First-principles data

- Cs$_{2}$HgSiCl$_{6}$ (space group Fm$\bar{3}$m, cubic): HSE computed band gap 2.70 eV
- Ba$_{2}$Pt$_{2}$Sn (space group C2/c, monoclinic), 119Sn Mössbauer spectrum: r²SCAN δ$_{IS}$ (Sn, rel. to CaSnO$_{3}$ or SnO$_{2}$) 1.85 mm/s, quadrupole splitting (QS) at the Sn site 0.41 mm/s, EFG V$_{zz}$ (Sn) -4.39 ×10²¹ V/m², EFG asymmetry parameter η at the Sn site 0.88
- Hf$_{3}$NiGa$_{2}$Al$_{3}$ (space group P$\bar{6}$2m, hexagonal): r²SCAN imaginary part of the interband dielectric function at 0.5 eV 41, imaginary part of the interband dielectric function at 0.75 eV 19, imaginary part of the interband dielectric function at 1 eV 25, imaginary part of the interband dielectric function at 1.25 eV 24, imaginary part of the interband dielectric function at 1.5 eV 22, imaginary part of the interband dielectric function at 2 eV 24
- HgTl (space group Pm$\bar{3}$m, cubic): r²SCAN average QTAIM atomic volume of Hg 28.8 Å3, average QTAIM atomic volume of Tl 27.6 Å3
- Sr$_{2}$SbAs$_{2}$ (space group P4/mbm, tetragonal): r²SCAN+rVV10 strontium 4d density of states at the Fermi energy per eV per strontium atom 0.26, antimony 5s density of states at the Fermi energy per eV per antimony atom 0.14, antimony 5p density of states at the Fermi energy per eV per antimony atom 0.27, arsenic 4s density of states at the Fermi energy per eV per arsenic atom 0.008, arsenic 4p density of states at the Fermi energy per eV per arsenic atom 0.91
- MgPaPuO$_{6}$ (space group P$\bar{3}$1c, trigonal): r²SCAN+U heat of formation -3.33 eV/atom
- ZnMn$_{2}$SnO$_{6}$ (space group R3, rhombohedral): r²SCAN+U shifted to the HSE06 gap computed blueshift of the absorption onset from the bandgap 0.14 eV, E$_{onset}$ (direct absorption, α = 10/μm) 1.81 eV, direct absorption coefficient at 589 nm 45 per μm, maximum theoretical PV efficiency for a 0.5-micrometer-thick absorber (direct absorption only) 26.5 %
- YPd$_{4}$Ge (space group Pmma, orthorhombic): r²SCAN unscreened Drude plasma frequency ħω_p 3.41 eV, smallest principal Drude plasma energy ħω_p 2.33 eV, lowest plasmon frequency 12.36 eV, −Re(ε)/Im(ε) at a wavelength of 633 nm 0.13, percentage of solar radiation absorbed by an opaque slab 40 %, visible transmittance T$_{vis}$ at a film thickness of 10 nm 21 %
- Rb$_{2}$SnSb (space group Pbcm, orthorhombic): r²SCAN+rVV10 resistivity × MFP, worst axis 521 ×10⁻¹⁶ Ω m²
- CaCu$_{2}$Ge$_{2}$ (space group I4/mmm, tetragonal): r²SCAN N(E$_{F}$) 0.30 per eV per atom
- La$_{2}$Ru$_{2}$Si$_{2}$B (space group C2/m, monoclinic): r²SCAN magnitude of e²qQ/h at the B site 1.86 MHz, highest pure quadrupole resonance frequency of boron 0.935 MHz
- PrRh3B2 (space group P6/mmm): r²SCAN EFG V$_{zz}$ (Rh) 4.30 ×10²¹ V/m², EFG asymmetry parameter η at the Rh site 0.89, EFG V$_{zz}$ (B) -0.27 ×10²¹ V/m², EFG asymmetry parameter η at the B site 0.00, magnitude of e²qQ/h at the B site 0.268 MHz, highest pure quadrupole resonance frequency of boron 0.134 MHz
- Hf$_{6}$CoP$_{2}$ (space group P$\bar{6}$2m, hexagonal): r²SCAN mean Bader effective charge Q$_{B}$ of Hf 1.01 e, mean Bader effective charge Q$_{B}$ of Co -2.07 e, mean Bader effective charge Q$_{B}$ of P -1.98 e
- CrTi$_{4}$Te$_{8}$ (space group C2/m, monoclinic): r²SCAN+rVV10 average QTAIM atomic volume of Cr 12.8 Å3, average QTAIM atomic volume of Ti 11.3 Å3, average QTAIM atomic volume of Te 34.9 Å3
- MgNi2WO6 (space group R3): r²SCAN+U valence-band separation E$_{v1}$ − E$_{v2}$ within the VBM spin channel 0.05 eV
- Tl2PdSe2 (space group Pbam): r²SCAN+rVV10 wavelength of the dip in reflectivity 400 nm, minimum reflectance of the dip 41 %
- C$_{12}$H$_{14}$Cl$_{4}$CuF$_{2}$N$_{2}$ (space group P2$_{1}$/c, monoclinic): r²SCAN+rVV10 shifted to the HSE06 gap n(0) 1.76, ε$_{inf}$ 3.10, index of refraction at 589 nm 1.82, long-wavelength birefringence 0.070, birefringence at 589 nm 0.044, constringence 14
- Ca$_{2}$LuSbO$_{6}$ (space group R$\bar{3}$, rhombohedral): r²SCAN B/G 1.84, P-wave velocity V$_{P}$ 6.53 km s⁻¹, S-wave velocity V$_{S}$ 3.67 km s⁻¹, mean acoustic wave velocity 4.08 km s⁻¹, T$_{D}$ 516 K, minimum lattice thermal conductivity κ$_{min}$ 1.4 W/m·K
- Na$_{3}$VSiO$_{4}$(BO$_{3}$) (space group P2$_{1}$/m, monoclinic): r²SCAN+U mean Bader effective charge Q$_{B}$ of Na 0.89 e, mean Bader effective charge Q$_{B}$ of V 2.28 e, mean Bader effective charge Q$_{B}$ of Si 3.31 e, mean Bader effective charge Q$_{B}$ of B 2.39 e, mean Bader effective charge Q$_{B}$ of O -1.52 e
- spinel MnFe$_{2}$O$_{4}$: r²SCAN+U G-modulus 64.8 GPa, modulus of elasticity 173 GPa, Poisson's ratio 0.33, density 4.93 g/cm³, bulk modulus of elasticity 172 GPa, Ranganathan–Ostoja-Starzewski anisotropy index 0.56; vs experiment: density = 4.87 g/cm³ (spinel, X-ray density), bulk modulus = 185 GPa (spinel)
- C$_{16}$H$_{20}$ClNO$_{2}$ (space group P$\bar{1}$, triclinic): r²SCAN+rVV10 hole mass 2° off the a-axis 4.7 m0, m$_{h}$ at 19° to the (001) plane normal 38 m0
- Y4Co3Al16 (space group P4/mmm): r²SCAN absorption cross section per unit volume of a small sphere in water from 400 to 700 nm 12 μm²/μm³, absorption cross section per unit volume of a small sphere in water from 700 to 1350 nm 4.4 μm²/μm³
- BaMg$_{2}$Rh (space group Cmcm, orthorhombic): r²SCAN width of the energy range where the principal components of Re ε differ in sign 0.00 eV, mean imaginary part of the interband dielectric function from 800 to 2500 nm 28
- hollandite-type KCr$_{4}$O$_{8}$: r²SCAN+U resistivity × MFP, worst axis 127 ×10⁻¹⁶ Ω m², spin polarization P of the electric current 100 %
- MgZr$_{3}$Al (space group Cmcm, orthorhombic): r²SCAN N(E$_{F}$) 0.71 per eV per atom
- Ca$_{2}$Pd$_{5}$Zn$_{4}$ (space group Fmmm, orthorhombic): r²SCAN lightness (L*) 82, CIELAB a* -2, CIE b* 5, C* value in CIELAB color space 5
- SrPd3P (space group P4/nmm): r²SCAN unscreened Drude plasma frequency ħω_p 3.26 eV, smallest principal Drude plasma energy ħω_p 3.20 eV, lowest plasmon frequency 12.45 eV, percentage of solar radiation absorbed by an opaque slab 49 %, visible transmittance T$_{vis}$ at a film thickness of 10 nm 29 %, width of the energy range where the principal components of Re ε differ in sign 0.00 eV
- SmTb$_{2}$YN$_{4}$ (space group P2/m, monoclinic): r²SCAN hole eff. mass (b direction) 0.46 m0, hole effective mass along [101] 0.47 m0, hole effective mass along [10$\bar{1}$] 0.54 m0
- SrGa$_{2}$As$_{2}$O$_{7}$ (space group R32, rhombohedral): r²SCAN elastic tensor component C$_{11}$ 129 GPa, elastic tensor component C$_{12}$ 70.4 GPa, elastic tensor component C$_{13}$ 35.4 GPa, elastic tensor component C$_{33}$ 94.1 GPa, elastic tensor component C$_{44}$ 13.2 GPa, elastic tensor component C$_{14}$ 6.5 GPa
- ScRhAl (space group Pnma, orthorhombic): r²SCAN bulk modulus 130 GPa
- Tl$_{3}$La$_{2}$AcSe$_{6}$ (space group C2/m, monoclinic): r²SCAN+rVV10 shortest La–Se distance 3.02 Å, shortest Ac–Se distance 3.09 Å, shortest Tl–Se distance 3.30 Å
- Ti5Co4Rh (space group P4/mmm): r²SCAN occupation n_3d per Ti atom 2.9, occupied Ti 3d band centre relative to E$_{F}$ -2.43 eV, occupation n_3d per Co atom 7.8, occupied Co 3d band centre relative to E$_{F}$ -2.71 eV, occupation n_4d per Rh atom 8.3, occupied Rh 4d band centre relative to E$_{F}$ -3.66 eV